DFT results

Formula  Space group  Case  Functional  Remark  E_f [eV/atom]  observed
V₅TaSiC₃  #156  -  DFT (PBEsol)  -  -0.27  -
α-TiPt  -  -  LAK  doubtful: it includes the strain energy of another functional's geometry  -0.98  -
Na₂PbHfSe₄  #10  -  r2SCAN meta-GGA  -  -1.28  -
Cs3Au2I  P4/mmm  -  MACE-MPA-0+D3(BJ) (machine-learned potential)  -  -0.77  -
BaTeF6  C2  -  PET-MAD-S 1.6 (machine-learned potential)  -  -3.00  -
Pt₂Ni  #164  -  RPA@PBEsol  doubtful: it includes the strain energy of another functional's geometry  -0.10  -
NbS₂  #160  -  rMS-RPBEl  doubtful: it includes the strain energy of another functional's geometry  -0.92  NbS2 (phase not stated): formation enthalpy = -356 kJ/mol, or -1.23 eV/atom (298.15 K)
Mn3Co  P63/mmc  -  DFT (PBEsol)  -  -0.10  -
CrPd2Ag6  C2/m  -  MACE-MPA-0 (machine-learned potential)  -  0.03  -
Fe₆N  #162  -  RPA@PBEsol  doubtful: it includes the strain energy of another functional's geometry  0.08  -
Cu₄In₃Bi  #12  -  DFT (PBEsol)  -  0.05  -
Fe₃Co₃Cu₄  #156  -  vdW-DF2  doubtful: it includes the strain energy of another functional's geometry  0.13  -
TiPt₂Al₅  #139  -  BEEF-vdW  -  -0.67  -
ZrV₃Co₄Ge₄  #6  -  N12  -  -0.59  -
ScTi₅N₆  #12  -  DFT (PBEsol)  -  -1.97  -
MnRu₅Al₄  #123  -  DFT-LDA  doubtful: it includes the strain energy of another functional's geometry  -0.48  -
Ba3La6CoCu2  P-31m  P-31m order with 33% unlike pairs  DFT (PBEsol)  -  0.07  -
NaLa2TlSe3S  C2/m  C2/m order with 42% unlike pairs  DFT (PBEsol)  -  -1.57  -
Hf3SnSe7Te  P3m1  -  MACE-MPA-0 (machine-learned potential)  doubtful: it includes the strain energy of another functional's geometry  -1.05  -
Ni₇AuIn₄  #187  -  AM05  doubtful: it includes the strain energy of another functional's geometry  0.01  -
CsCuBr₃  #194  -  r2SCAN meta-GGA  -  -1.19  -
ordered Ba₀.₅Ca₀.₅Mg₂Sb₂  #67  -  DFT-LDA  doubtful: it includes the strain energy of another functional's geometry  -0.69  -
Sr₂Mg₂ZnIn₃Si₄  #8  -  r2SCAN meta-GGA  -  -0.16  -
CuAsTe₃  #36  -  HSE06 hybrid DFT  -  -0.02  -